Compound & System & Method & Remark & Impurity segregation energy with respect to a substitutional lattice site in bulk CuAl$_{2}$ (negative if bound) [eV] \\
\hline
In substituting for Al at the (211) twin boundary in θ-CuAl2 & substituting for Al 1.7 Å from the boundary plane, one solute atom per 0.74 nm² & DFT (r2SCAN) & not checked against measurements & -0.03 \\